First-principles data

Sn$_2$Ge$_6$Se$_7$Te (space group Cm), Ge-site In (site 1 of 5), 1 out of 12 by HSE (remark: doubtful: it includes the strain energy of another functional's geometry) -> ΔE$_{sub}$ -0.15 eV
H$_2$MnPCO$_6$ (space group C2/m), P-site Si, 1 out of 4 by GGA-PBEsol -> ΔE$_{sub}$ -0.65 eV